[DFT-PBEsol] (010)-oriented Ag2Se4Tl2U surface (space group C2/m, monoclinic), 8.3 Å thick: E_vac − E_CBM = 4.15 eV
[PBEsol+DMFT] L21 Co2GeMn, tin atom occupying a manganese lattice site, 1 in every 8 substituted: largest local d moment surviving at long times in the paramagnet = 3.398 μB, maximum equal-time d-shell moment = 3.578 μB
[DFT (r2SCAN)] (100)-oriented CuFeZr3 surface (space group C2/m, monoclinic), 3.9 Å thick: mean density of states in a window of roughly ±0.2 eV centred on EF = 1.093 states/eV per atom
[vdW-DF] TiRh5 (space group Cmmm): mean density of states in a window of roughly ±0.4 eV centred on EF = 1.049 states/eV per atom
[DFT (r2SCAN)] AlAs3In4NSb (space group Cm, monoclinic): ΔEf = -0.22 eV/atom
[PBE0@PBE] (001)-oriented wolframite-type MgO4W surface (space group P2/c, monoclinic), 4.9 Å thick: calculated bandgap energy = 7.03 eV [measured: bulk MgO4W (wolframite, P2/c): band gap = 4.06 eV (direct, optical absorption)]
[hybrid DFT (HSE06)] (001)-oriented Ga2N7Sc5 surface (space group C2/m, monoclinic), 13.7 Å thick: nearest-neighbor distance averaged over all atoms = 2.089 Å, height difference between the highest and lowest nuclei in the film = 12.53 Å, closest atom–atom distance = 2.011 Å
[optB88-vdW] beta-NTa2, bromine atom occupying a nitrogen lattice site (site 1 of 2), 1 in every 9 substituted (remark: doubtful: it includes the strain energy of another functional's geometry): substitutional energy = 8.88 eV
[HSE06+D3] AlInS3 (space group Cmc2_1, orthorhombic): a = 3.754 Å, lattice constant b = 19.55 Å, c = 6.127 Å, mass per unit volume = 3.515 g/cc, nearest-neighbor distance averaged over all atoms = 2.306 Å, average interlayer distance d = 9.774 Å
[LAK] Ag3HfNaS4 (space group P-43m, cubic), neutral sodium vacancy, 36-atom cell, μi = μi(pure element) (remark: doubtful: it includes the strain energy of another functional's geometry): defect formation energy = 3.18 eV
[rVV10] OPb (space group P6_3mc, hexagonal), antimony atom occupying a lead lattice site (site 2 of 2), 1 in every 16 substituted: substitutional energy = 0.58 eV
[hybrid DFT (HSE06)] Ca3CdO5Sr (space group Cm, monoclinic): calculated bandgap energy = 4.24 eV